Simulation summary

Crystal	Space group	System	Functional	Remark	Calculated band gap [eV]
ordered Ga0.375Al0.625P0.125As0.875	Pm	-	LDA	-	0.98
ZnNa2SiS4	Pc	on the lattice of Ag2ZnSiS4	r²SCANh	-	4.83
Ag2LiCl3	Cmmm	-	DD-RSH-CAM	-	3.93
AgNiTi4	P4/mmm	-1% biaxial strain in the (110) plane	HSE06	-	0.00
Cd2Al2Se3Te2	P-3m1	-1.5% biaxial strain in the (0001) plane	r²SCAN0	-	2.69
NiIr3La2P4	P-4m2	-	HSE06	-	0.00
ordered Ba0.5Ca0.5Mg2Bi2	Cmme	on the lattice of BaCaMg4Sb4	HSE06	-	0.26
AgSeO3	P21/m	-	HSE06	-	1.90
CuCo4Mo	I422	-	PBEsol	-	0.00
Cu2Ba2AsSbF2	P4mm	+2.4% biaxial strain in the (001) plane	HSE06	-	0.00
In5N2As2Sb	R3m	+2% uniaxial strain along [0001]	PBEsol+D3	-	0.00
Li4CdAs2	R-3m	-	HSE06	doubtful	0.51
NbS (niobium monosulfide)	P-6m2	-1% biaxial strain in the (10-10) plane	PBEsol+DMFT	-	0.00
Cu2MgSiSSe3	P1	P1 order with 67% unlike pairs	PBEsol	-	1.04
SnIn2As	P63/mmc	-	HSE06	-	0.00
TlInF6	P3	-	HSE06	-	4.36